{"compound": "Sn2GeSe6", "space_group": "C2/m, #12", "system": "sheet, 2 layers", "method": "SCAN", "ionization energy [eV]": 6.08}
{"compound": "SnSiO4", "space_group": "Cmmm, #65", "system": "(010) surface plane, 12.9 Å film", "method": "PBE+D3(BJ)", "ionization energy [eV]": 7.25}
{"compound": "ZrO2", "space_group": "Pca21", "system": "(100) surface, 5.3 Å film", "method": "revPBE", "ionization energy [eV]": 6.89}
{"compound": "Sn4S5Se3", "space_group": "Pm, #6", "system": "sheet, 1 layer", "method": "DFT (LDA)", "remark": "doubtful", "ionization energy [eV]": 6.27}